First-principles data

| Compound | Case | Functional | Remark | Result |
|---|---|---|---|---|
| Cu (111), bare | reaction RuCpEt(CO)2 → C9H9O2Ru* + H* (by C-H scission; RuCpEt(CO)2 = dicarbonyl(cyclopentadienyl)(ethyl)ruthenium), 0.88 nm² periodic slab model | optB88-vdW//r²SCAN+rVV10 | not checked against measurements | ΔE_rxn (separated reactants → adsorbed products) -0.13 eV |
| ligand substitution [In(NO3)2(H2O)4]⁺ + NO3⁻ → [In(NO3)3(H2O)3] + H2O in aqueous solution | ligand, in any protonation state: nitrate | r²SCAN-D4/SMD//B3LYP-D4 with no outer waters | the same calculation in ωB97M-V/SMD missed its lab check; the method's mean absolute error on like measurements is 8.8 log units | log10 of the stability constant at 25 °C 2.9 |
| gaseous AlBr3(NHMe2) | name: tribromo(dimethylamine)aluminium | binary-encounter-Bethe (BEB) theory on Hartree-Fock orbitals with an ωB97M-V threshold | not checked against measurements | total ionisation cross section σ_ion for 10 eV electrons 0.00642 Å²; total ionisation cross section σ_ion for 12 eV electrons 0.910 Å²; total ionisation cross section σ_ion for 15 eV electrons 3.98 Å²; total ionisation cross section σ_ion for 20 eV electrons 9.16 Å²; total ionisation cross section σ_ion for 30 eV electrons 16.0 Å²; total ionisation cross section σ_ion for 50 eV electrons 21.0 Å² |
| otherwise H-covered Si(001)-2×1 | reaction SiH2CH3* + H* → SiH2* + CH4(g) (elimination from an adsorbed fragment; the group's CH3 leaves with the other site's H) at the two atoms of one dimer (Si-SiH2CH3 and Si-H), 2.36 nm² cell | transition-state theory on HSE06-D3(BJ)//r²SCAN+rVV10 | not checked against measurements; may be too high, as the path was followed without spin | decadic logarithm of the kinetic constant for passing over the barrier, k in s⁻¹, at 400 °C -7.9; decadic logarithm of the kinetic constant for passing over the barrier, k in s⁻¹, at 600 °C -3.1; decadic logarithm of the kinetic constant for passing over the barrier, k in s⁻¹, at 800 °C -0.1; decadic logarithm of the kinetic constant for passing over the barrier, k in s⁻¹, at 1000 °C 1.9 |
| a-In–Ga–Zn–O with cation ratio In:Ga:Zn = 2:2:1 | Ga atom (bonded to 4 O; 3.46 Å from the defect) at interstitial H (charge +1; as a hydroxyl; nearest metals Zn at 2.4 Å, Zn at 2.4 Å, In at 2.7 Å, In at 3.4 Å and Ga at 3.5 Å) | HSE06 on r²SCAN geometries | such values missed their lab check; a learned potential made the glass | ⁷¹Ga quadrupole coupling C_Q (eQV_zz/h) -22.5 MHz |
| a-In–Ga–Zn–O with cation ratio In:Ga:Zn = 3:2:1 | O atom (bonded to 3 In and 1 Ga at 1.94 to 2.36 Å), melt-quench model no. 2, without defects | r2SCAN meta-GGA | such values missed their lab check; a learned potential made the glass | C_Q(¹⁷O) 3.33 MHz; electric-field-gradient (EFG) asymmetry η 0.47 |
| bare Ru(0001) | reaction Ru(tmm)(CO)3 → C7H5O3Ru* + H* (by C-H scission; Ru(tmm)(CO)3 = tricarbonyl(trimethylenemethane)ruthenium) at a full inhibitor layer of pentanenitrile (bound by BuCN → C5H8N* + ½ H2; 2.5 per nm²), 1.57 nm² cell, gas at 10 Pa | transition-state theory on r²SCAN+rVV10 | not checked against measurements; with estimated vibrations | Arrhenius activation energy at 250 °C, relative to the adsorbed state 0.94 eV; log10 of the frequency factor for reaction of the adsorbed molecule in s⁻¹ at 250 °C 12.5; log10 of the forward rate constant from the adsorbed state (s⁻¹) at 250 °C 3.4; log10 kr (reverse reaction, kr in s⁻¹) at 250 °C 8.4; log10 of the reactive sticking coefficient at 250 °C -8.3 |
| ScCl2/Al3Sc(111) with mixed Al/Sc termination | - | optB88-vdW//rev-vdW-DF2 | the same calculation in rev-vdW-DF2 missed its lab check | formation energy (reference species: Sc(s), HCl(g), H2(g)) -5.08 eV |
| the gas-phase dissociative ionization e⁻ + TeO(OH)2 → Te(OH)2⁺ + O + 2 e⁻ | - | PBE0-D3(BJ)//ωB97X-D3(BJ) | not checked against measurements | thermochemical reaction threshold ΔE(0 K) 12.34 eV |
| aqueous-phase silicon–nitrogen bond hydrolysis assisted by H3PO4 in silicon nitride modeled as the Si(NHSiH3)3-NH2 cluster | extra explicit waters: 3, etchant: 1 M, mechanism: associative | ωB97M-V/C-PCM//B3LYP-D4 | this method missed its lab check; ωB97M-V's Si-N barriers are far below those from measured etch rates | largest free energy barrier at 25 °C measured from the reactants or any preceding minimum 41.1 kJ/mol; per-bond log10 TST rate (rate in s⁻¹) for 1 M etchant at T = 25 °C 5.6 |
| gaseous MoCp(allyl)(CO) | name: (allyl)(carbonyl)(cyclopentadienyl)molybdenum | binary-encounter-Bethe (BEB) theory on Hartree-Fock orbitals with an ωB97M-V threshold | not checked against measurements; Hartree-Fock's electronic state may differ from DFT's; a ground state's spin is unsure | total electron-impact ionization cross section at the peak 26.6 Å²; electron ionization (EI) cross-section peak energy 74 eV |
| hexagonal wurtzite Ga0.75Sc0.25N with compensating cation and N vacancies at sublattice site fractions of 4.17% and 4.17% respectively | σ = 0, monodomain, single SQS configuration, Ga34Sc12N46 | HSE06 hybrid DFT | not checked against measurements | piezoelectric tensor component e33 0.79 C/m²; piezoelectric tensor component e31 -0.83 C/m²; piezoelectric tensor component e15 -0.46 C/m²; effective piezoelectric stress coefficient e31,f of a clamped film -1.10 C/m² |